DFT results

At the r2SCAN+rVV10 level, palladium gallium fluoride (PdGaF7) (C2, no. 5) shows a net magnetization of 0.00 μB/atom. At the DFT-r2SCAN level, TiGeO4 (Cmcm, no. 63) shows a formation energy per atom of -2.44 eV atom⁻¹. At the r2SCAN+rVV10 level, a Cu3Ga3Al2P2Se6(211) slab (I-43m, no. 217) (remark: may be polar) shows a γ_surf of 0.92 J/m². According to r2SCAN+rVV10, Sr2RuIO6 (R-3, no. 148) has a cell volume per atom of 15.3 Å3/atom. At the DFT-r2SCAN level, Th3Mo2Os5 (P-6m2) shows a formation energy per atom of -0.17 eV atom⁻¹. According to DFT-r2SCAN, Ta3Nb3Ir22 intermetallic (R3, no. 146) has a ρ of 20.30 g/cm3, a ΔE vs. competing phases of 45 meV/atom, an E_coh of 7.71 eV atom⁻¹ and a density of states at the Fermi energy of 0.60 per eV per atom. At the DFT-r2SCAN level, CrAg (P4/mmm) (no spin) shows a theoretical bandgap energy of 0.00 eV. According to r2SCAN+rVV10, CuTiTeO5 (P-1, no. 2) has a formation energy per atom of -1.82 eV atom⁻¹. According to DFT-PBEsol, strontium titanium vanadium nitride (Sr3Ti2VN6) (Pmmn, no. 59) has a formation energy per atom of -1.37 eV atom⁻¹. At the DFT-r2SCAN level, AuGeN (P63mc, no. 186) shows a theoretical bandgap energy of 0.36 eV. According to r2SCAN+rVV10, copper gallium molybdenum oxide (CuGaMoO5) (P-1, no. 2) has a formation energy per atom of -1.80 eV atom⁻¹. According to DFT-r2SCAN, Li3Nb3Mo4B20 (Immm) has a formation energy per atom of -0.56 eV atom⁻¹. According to DFT-r2SCAN, Mg2As2O7 (Fd-3m) has a ρ of 4.88 g/cm3, a ΔE vs. competing phases of 132 meV/atom and an E_coh of 4.56 eV atom⁻¹. As measured, Mg2As2O7 (thortveitite type, C2/m) has a density of 4.004 g/cm³ (X-ray density). At the DFT-r2SCAN level, praseodymium zinc tungsten nitride (PrZn3WN5) (P21, no. 4) (remark: 4f levels left out) shows a theoretical bandgap energy of 1.13 eV. According to DFT-HSE06, magnesium mercury cadmium telluride (Mg2HgCdTe4) (Pmn21, no. 31) has a theoretical lowest direct bandgap of 1.93 eV. According to PBEsol+DMFT at 600 K with a fixed double counting, paramagnetic, FeCo2Pd2Pt intermetallic (Amm2, no. 38) has a PM-state E_gap (DMFT) of 0.0 eV, a largest unscreened (instantaneous) local moment along one axis within DMFT of 2.97 Bohr magnetons and a largest persistent on-site moment along one axis in the paramagnetic DMFT solution of 2.81 Bohr magnetons.